Calculated properties

compound  space group  case  method  remark  result
Ta8Fe  I4/mmm, No. 139  (1 0 1) slab, terminated by 3 Ta over Ta2Fe  DFT-r2SCAN  -  local moment on the iron atoms nearest the surface 2.32 μB
ordered Hf0.8Ti0.2N  I4/m, No. 87  (1 0 0) slab, terminated by HfN over HfN and TiN  DFT-r2SCAN  -  local moment on the titanium atoms nearest the surface 0.31 μB
Cu6GaO8  Fm-3m  (100) surface, ending in half a plane of Cu2Ga over 2 O  DFT-r2SCAN  -  local moment on the copper atoms nearest the surface 0.12 μB
AgBi2F12  P-1, No. 2  (1 0 0) slab, terminated by F over 2 F  r²SCAN+rVV10  -  local moment on the silver atoms nearest the surface 0.58 μB
Fe5O8  C2/m, No. 12  (1 1 1) slab, terminated by O over Fe2O2, O and Fe  DFT-r2SCAN  -  local moment on the iron atoms nearest the surface 3.51 μB
CaMoO3  P2_1/c, No. 14  (0 1 0) slab, terminated by 2 O over O  r²SCAN+U  -  local moment on the molybdenum atoms nearest the surface 0.87 μB
BaPr2MnS5  I4/mcm, No. 140  (1 0 2) slab, terminated by Pr over S  DFT-r2SCAN  4f moments left out  local moment on the manganese atoms nearest the surface 3.99 μB
CoSeO4·5H2O  P-1, No. 2  (0 1 -1) slab, terminated by H (out of OH3) over H (out of OH), O, half a plane of O, H, H, half a plane of O, O (out of OH), SeH, OH2 (out of OH3) and H  r²SCAN+U+rVV10  -  local moment on the cobalt atoms nearest the surface 2.61 μB